DFT results

We ran DFT (r2SCAN) on Sc₄CuAl₃ [P4/mmm] and found that its CIELAB lightness L* is 79, its CIE 1976 a* coordinate is 0.00, its color parameter b* is 4 and its metric chroma C*_ab is 4.

When Sr₅Mg₄In [P4/mmm] is calculated with DFT (r2SCAN), the CIELAB lightness L* is 82, the CIE 1976 a* coordinate is -6, the color parameter b* is 3 and the metric chroma C*_ab is 6.

When Sc₂HfZrN₄ [P2/m] is calculated with DFT (r2SCAN), the CIELAB lightness L* is 84, the CIE 1976 a* coordinate is 6, the color parameter b* is 88 and the metric chroma C*_ab is 89.

We ran DFT (r2SCAN) on CaYPdZn [Amm2] and found that its CIELAB lightness L* is 83, its CIE 1976 a* coordinate is 3, its color parameter b* is 5 and its metric chroma C*_ab is 6.

We ran r²SCAN+rVV10 on CaTi₈S₁₆ [P3̄m1] and found that its CIELAB lightness L* is 68, its CIE 1976 a* coordinate is -6, its color parameter b* is 17 and its metric chroma C*_ab is 18.

We ran DFT (r2SCAN) on YSc₅Ga₆ [Immm] and found that its CIELAB lightness L* is 81, its CIE 1976 a* coordinate is 1, its color parameter b* is 0.00 and its metric chroma C*_ab is 1.

When NdCo₂B₂ [I4/mmm] is calculated with DFT (r2SCAN), the CIELAB lightness L* is 76, the CIE 1976 a* coordinate is 0.00, the color parameter b* is 9 and the metric chroma C*_ab is 9.

We ran DFT (r2SCAN) on Mg₄AuIn₂ [I4/mmm] and found that its CIELAB lightness L* is 90, its CIE 1976 a* coordinate is 2, its color parameter b* is 2 and its metric chroma C*_ab is 3.

When ZrRu₄Zn₂Ge [P4/mmm] is calculated with DFT (r2SCAN), the CIELAB lightness L* is 72, the CIE 1976 a* coordinate is 1, the color parameter b* is -3 and the metric chroma C*_ab is 3.

We ran DFT (r2SCAN) on MoRu₅Ga₄ [P4/mmm] and found that its CIELAB lightness L* is 76, its CIE 1976 a* coordinate is 0.00, its color parameter b* is 2 and its metric chroma C*_ab is 2.

When Sc2S [P63/mmc] is calculated with DFT (r2SCAN), the CIELAB lightness L* is 68, the CIE 1976 a* coordinate is -2, the color parameter b* is 15 and the metric chroma C*_ab is 15.

We ran DFT (r2SCAN) on La4IrPd2 [C2/m] and found that its CIELAB lightness L* is 75, its CIE 1976 a* coordinate is 1, its color parameter b* is 6 and its metric chroma C*_ab is 6.

When ZrCuGaGe [P4/nmm] is calculated with DFT (r2SCAN), the CIELAB lightness L* is 73, the CIE 1976 a* coordinate is 2, the color parameter b* is -3 and the metric chroma C*_ab is 4.

We ran r²SCAN+rVV10 on 1T-TaSe₂ and found that its CIELAB lightness L* is 67, its CIE 1976 a* coordinate is 7, its color parameter b* is 24 and its metric chroma C*_ab is 25.

We ran DFT (r2SCAN) on Sc₂MgCSb [P4/mmm] and found that its CIELAB lightness L* is 68, its CIE 1976 a* coordinate is 1, its color parameter b* is -5 and its metric chroma C*_ab is 5.

We ran DFT (r2SCAN) on Y₂ScZnO [P4/mmm] and found that its CIELAB lightness L* is 79, its CIE 1976 a* coordinate is -4, its color parameter b* is 3 and its metric chroma C*_ab is 6.